We ran DFT-r2SCAN on Cu₂CdSnSe₃S in Cm, No. 8 (remark: the crystal is unstable) and found that its reaction energy for release of solid selenium is 0.53 eV per Se atom.
When Sn₃Se₃S in P2₁/m, No. 11 is calculated with DFT-r2SCAN (remark: the crystal is unstable), the reaction energy for release of solid selenium is -0.05 eV per Se atom.
When Ag₂MgSiSe₃S in Pc, No. 7 is calculated with DFT-r2SCAN (remark: the crystal is unstable), the reaction energy for release of solid selenium is 0.35 eV per Se atom.